Calculated properties

An O atom (bonded to 1 Ga and 2 Zn; to 1 Ga and 3 Zn without the defect; 2.24 Å from the defect) at interstitial H (charge -1; as a hydroxyl; nearest metals Zn at 2.4 Å, Zn at 2.4 Å, Ga at 2.5 Å, In at 2.9 Å and Ga at 2.9 Å) in low-density non-crystalline InGaZnO4 (mass density 5.53 g/cm³) was studied in r2SCAN (remark: not checked against measurements; a learned potential made the glass; metals trap two of the electrons, and in HSE06 such forms are almost never as stable as charge +1; includes a lasting rearrangement of the glass; without the cell's charged background, about 0.2 eV higher per unit of positive charge; with the core hole its sign may differ), where its O 1s binding energy shift in the initial-state approximation, relative to the O mean in the pristine film equals 0.08 eV and its O 1s binding energy shift in the initial-state approximation, relative to the same atom without the defect equals -0.72 eV.